Computed values

formula & symmetry & system & functional & remark & result & expt. \\
\hline
AsNb3P2 & Fdd2, #43 & (100) surface plane, 3.6 Å thin film & hybrid DFT (HSE06) & doubtful & calculated band gap 0.61 eV & - \\
B2CaH16N4 & C2/m, #12 & - & HSE06+D3(BJ) & - & calculated largest gap near EF 7.316 eV; calculated gap between the highest occupied and lowest unoccupied levels 7.316 eV & - \\
ordered HfS0.25SeTe0.75 & P1, #1 & Zr-on-Hf substitution (ZrHf) (next to 2 Se and 4 Te), 1 out of 8 & r²SCAN+D3(BJ) & - & unit-cell parameter a 3.810 Å; b 6.598 Å; length of lattice vector c 13.45 Å; average nearest-neighbor distance at the 6-coordinate dopant site 2.813 Å; relative change in volume per atom 0.021 % & - \\
BaCuO2 & P4/mmm & neutral O vacancy, 32-atom cell & GAM & - & near-Fermi-level density of states (DOS, window half-width ≈ 0.4 eV) 0.225 states/eV per atom & - \\
Ru-Co-Ni-Al compound Ru3CoNi2Al6 & Amm2, #38 & Au-on-Ru substitution (AuRu) (next to 8 Al, 2 Co, 1 Ni and 3 Ru), 1 out of 6 & DFT (PBEsol) & - & near-Fermi-level density of states (DOS, window half-width ≈ 0.4 eV) 0.391 states/eV per atom & - \\
epsilon-OTi & - & - & vdW-DF2 & - & near-Fermi-level density of states (DOS, window half-width ≈ 0.4 eV) 0.248 states/eV per atom & - \\
CuIrMg3Y3Zn & P3, #143 & neutral vacant Mg site (VMg), simulation box of 27 atoms & N12 & - & near-Fermi-level density of states (DOS, window half-width ≈ 0.4 eV) 0.777 states/eV per atom & - \\
cadmium cobalt fluoride (CdCo2F6) & P-31m, #162 & (10-10) surface plane, 9.0 Å thin film & LDA+U & - & total magnetic moment per atom 0.67 μB per atom & - \\
Br3F3InO3Sn5 & P1, #1 & close dopant pair & HISS & doubtful: it includes the strain energy of another functional's geometry & defect–defect interaction energy (negative if attractive) -0.831 eV & - \\
Ta-Mo compound TaMo3 & C2/m, #12 & (100) surface plane, 6.3 Å thin film & hybrid DFT (HSE06) & doubtful: it includes the strain energy of another functional's geometry & specific surface energy 3.70 J/m2 & - \\
Ru2Al3 & I4/mmm & As substituting for Al (next to 6 Al and 8 Ru), 3.7% As & DFT (r2SCAN) & - & unit-cell parameter a 3.074 Å; length of lattice vector c 14.31 Å; average nearest-neighbor distance at the 14-coordinate dopant site 2.793 Å; relative change in volume per atom 0.012 % & - \\
O9Te4 & R-3, #148 & Ir-on-Te substitution (IrTe) (6-fold site), 1 out of 16 & PET-OMat-S (machine-learned potential) & doubtful: it includes the strain energy of another functional's geometry & ΔE_sub 2.08 eV & - \\
scandium indium selenide (Sc2InSe) & R-3m, #166 & (11-20) surface plane, 5.4 Å thin film & hybrid DFT (HSE06) & doubtful: it includes the strain energy of another functional's geometry & specific surface energy 1.06 J/m2 & - \\
strontium magnesium copper silicide (SrMgCu2Si2) & P-3m1, #164 & neutral Cu-on-Mg antisite defect (CuMg), simulation box of 24 atoms & HISS & - & near-Fermi-level density of states (DOS, window half-width ≈ 0.4 eV) 0.335 states/eV per atom & - \\
ruthenium iridium oxide (Ru2IrO6) & P-3m1, #164 & (10-11) surface plane, 11.2 Å thin film & hybrid DFT (HSE06) & doubtful & calculated direct band gap 0.603 eV & - \\
ordered MgS0.25Te0.75 & Pmm2, #25 & neutral vacant Mg site (VMg) (next to 4 Te), simulation box of 32 atoms & DFT (r2SCAN) & - & average outward movement of the atoms coordinating the defect site -0.194 Å; maximum host-atom displacement 0.273 Å & - \\
lithium scandium niobium nitride (LiSc2NbN4) & Fmm2, #42 & Zr-on-Sc substitution (ZrSc), 1 out of 8 & mBEEF & - & calculated largest gap near EF 0.932 eV; calculated gap between the highest occupied and lowest unoccupied levels 0.000 eV & - \\
rubidium thallium bromide (Rb2TlBr3) & Immm, #71 & (010) surface plane, 10.1 Å thin film & AM05 & - & electron affinity (EA) 1.33 eV & - \\
orthorhombic MgN2Si & Pna21, #33 & B-on-Si substitution (BSi), 1 out of 8 & hybrid DFT (HSE06) & doubtful: it includes the strain energy of another functional's geometry & ΔE_sub 4.14 eV & - \\
Ga4InN2P2Sb & Imm2, #44 & - & WC & doubtful: it includes the strain energy of another functional's geometry & enthalpy of mixing ΔH_mix from the Imm2 end members InGa4P4Sb and InGa4N4Sb 115.0 meV per atom & - \\
TiCoSi & P-62m & Ni substituting for Co, 1 in 9 & r²SCAN+rVV10 & - & ΔE_sub -0.24 eV & - \\
La4PSb3 & Cmmm & - & BLYP & - & calculated band gap 0.00 eV & - \\
C2Hf3Sn MAX phase & - & Al-on-Sn substitution (AlSn), 1 out of 6 & DFT (PBEsol) & doubtful & ΔE_sub 0.30 eV & - \\
Mn3Ge & Pm-3m & - & DFT (r2SCAN) & - & near-Fermi-level density of states (DOS, window half-width ≈ 0.4 eV) 0.742 states/eV per atom; spin polarisation of the electronic states near the Fermi level -33.91 %; maximum local spin moment 3.253 Bohr magnetons & Mn3Ge (hexagonal, P63/mmc): ordered moment = 2 μB (for Mn, neutron diffraction) \\
ordered Mg0.25Hg0.5Zn0.25S & P3m1, #156 & Cu-on-Hg substitution (CuHg) (site 2 of 2), 1 out of 8 & DFT (PBEsol) & doubtful: the moment doesn't fit the electron count, so bands are partly filled on this k-mesh & total spin magnetic moment of the cell 0.556 Bohr magnetons; maximum local spin moment 0.148 Bohr magnetons & - \\
monoclinic Gd2O3 & - & Sc-on-Gd substitution (ScGd) (site 1 of 3), 1 out of 12 & DFT (PBEsol) & - & unit-cell parameter a 13.90 Å; b 3.527 Å; length of lattice vector c 8.645 Å; relative change in volume per atom -1.758 % & - \\
Y-Sc-Rh-Pt compound YScRhPt & P4mm, #99 & (110) surface plane, 7.0 Å thin film & hybrid DFT (HSE06) & - & work function φ 3.63 eV & - \\
MgV2O4 & I41/amd & Zn substituting for V, 1 in 8 & hybrid DFT (HSE06) & - & total spin magnetic moment of the cell 1 Bohr magnetons; maximum local spin moment 1.836 Bohr magnetons & - \\
Y5Cu4Al & P4/mmm & - & SG4 & - & near-Fermi-level density of states (DOS, window half-width ≈ 0.2 eV) 0.616 states/eV per atom & - \\
rhodium zinc antimonide (Rh4Zn3Sb) & I4/mmm, #139 & Pb-on-Sb substitution (PbSb), 1 out of 4 & DFT (PBEsol) & - & near-Fermi-level density of states (DOS, window half-width ≈ 0.4 eV) 0.271 states/eV per atom & - \\
GaP & P42/mnm & As substituting for P, 1 in 16 & DFT (r2SCAN) & - & unit-cell parameter a 6.671 Å; length of lattice vector c 3.866 Å; average nearest-neighbor distance at the 4-coordinate dopant site 2.434 Å; relative change in volume per atom 0.826 % & - \\
Br2IK & R-3m, #166 & (11-20) surface plane, 7.9 Å thin film & HISS & - & electron affinity (EA) 3.44 eV & - \\